| Compound | Symmetry | System | Theory | Remark | Result |
|---|---|---|---|---|---|
| monoclinic InGaZnO4 (IGZO) | P2/m | (N_O + Vac_In) complex, Ga and Zn ordered in rows, charge 0, spin 1, on the In site with 6 O at a mean 2.19 Å and the O site with 1 Ga and 3 In at a mean 2.15 Å, about C1 symmetry, nucleus: Zn with 4 O at 1.94 to 2.19 Å and 1 N at 2.13 Å, 2.13 Å from the atom with the most spin | HSE | the isotropic part lacks core polarization | isotropic ⁶⁷Zn hyperfine coupling a 23.8 MHz; axial ⁶⁷Zn hyperfine coupling b (A∥ = a + 2b) 2.98 MHz |
| α-cristobalite SiO2(101) with 4.9 single silanols per nm² | - | etch step (*O)2(*S)SiF + H2O(g) → (*O)2SiF(OH) + *SH (H2O breaking the Si-S back bond; S in place of one of the site's O neighbours), 1.63 nm² cell | r²SCAN+rVV10 | - | computed gap of the thin slab with its surface states (before the step) 5.67 eV; computed gap of the thin slab with its surface states (at the transition state) 5.97 eV; computed gap of the thin slab with its surface states (with the products adsorbed) 5.54 eV |